DFT results

r2SCAN+SOC gives Au1 C1 V2 in R3m a volume of 12.3 Å3/atom.